Computed values

crystal  space group  theory  remark  result
CaW2Al4  I4/mmm  r2SCAN meta-GGA  metallic, and in good metals electrons carry most of the heat  bulk over shear modulus 1.45; longitudinal sound speed 6.11 km/s; transverse sound speed 3.66 km/s; mean sound speed 4.05 km/s; Debye temperature 467 K; minimum lattice thermal conductivity 1.1 W/(m K)
As₄IrPd₃Sr₂  P4̄m2  r2SCAN meta-GGA  -  plasma frequency 3.94 eV; rms Fermi velocity 4.45 ×10⁵ m/s; resistivity times mean free path 16.4 ×10⁻¹⁶ Ω m²; lowest plasma frequency 1.58 eV; highest plasma frequency 4.70 eV; resistivity times mean free path along best axis 11.8 ×10⁻¹⁶ Ω m²
AgNp₃S₈Tl₂  Cm  HSE06 hybrid DFT  -  calculated band gap 0.6 eV
CrGdOS₂  C2/m  r2SCAN meta-GGA  -  distance to the next valence band of its spin 0.69 eV
stibioclaudetite (AsO₃Sb)  -  r²SCAN+rVV10 shifted to the HSE06 gap  -  refractive index at long wavelengths 2.07; electronic permittivity 4.28; refractive index at 589 nm 2.13; birefringence at long wavelengths 0.076; birefringence at 589 nm 0.087; Abbe number 24
LaO₉V₃  P2₁/m  r2SCAN meta-GGA  -  electron mass (along b) 1.2 m_e; electron mass (at 24° from the normal to the ab plane) 13 m_e; electron mass (at 24° from a) 22 m_e
Ga₂PtTi₃  P4/mmm  r2SCAN meta-GGA  -  states at the Fermi level 0.46 per eV per atom
Ag₅Cl₈La  I4̄  r2SCAN meta-GGA  -  nearest neighbours (Ag–Cl) 2.64 Å; nearest neighbours (La–Cl) 2.81 Å